We ran CAM-B3LYP on GeSi9 in Imm2 and found that its theoretical smallest direct gap is 4.242 eV.
We ran r2SCAN on SrAl in Pm-3m and found that its density is 3.093 g/cm³, its mean distance to the nearest neighbour is 3.419 Å, its lattice constant a is 3.948 Å and its mean distance from the Al site to its 8 nearest neighbours is 3.419 Å. In the lab, SrAl (phase not stated) shows a density of 2.782 g/cm³ (X-ray density).
We ran HSE06 on Rb2Li4PSb in Pmm2 (on the lattice of Cs2Li4PSb) and found that its theoretical band gap is 0.87 eV.
We ran MACE-MPA-0 (machine-learned potential) on ordered Hf0.5Ti1.5Al in P-3m1 and found that its bulk modulus is 137 GPa.
When SnHgSe2 in R3m is calculated with TASK, the electron effective mass is 0.43 electron masses.
When Ba2NiAuAs2 in P-6m2 is calculated with r2SCAN (remark: doubtful: two programs disagree under PBEsol), the resistivity times mean free path, ρλ (along c) is 8093 10⁻¹⁶ Ω m².
When CuZn3Te4 in P-43m is calculated with PBEsol, the transverse speed of sound in a polycrystal is 1.670 km/s and the elastic Debye temperature is 186.9 K.
We ran PBEsol on NbMo5W2 in P-4m2 and found that its theoretical band gap is 0.00 eV.
We ran PET-OMat-S (machine-learned potential) on VTaNbC3 in P4mm and found that its volume is 10.7 Å³ per atom.
When In4PBiSb2 in R3m is calculated with PET-MAD-S 1.6 (machine-learned potential) (remark: without LO-TO splitting), the highest zone-center phonon is 299 cm⁻¹.
When AlN in P42/mnm (biaxially strained by -2% in the (110) plane) is calculated with MEAM (force field) (remark: doubtful: it relaxed to a cell whose proportions differ from the given one's by over 8%), the energy relative to the unstrained cell is 10.87 meV/atom and the mean in-plane stress, positive in tension is -8.180 GPa.
When K2Pd3Te4 in Fmmm is calculated with PET-OMAD-S (machine-learned potential), the volume is 28.7 Å³ per atom.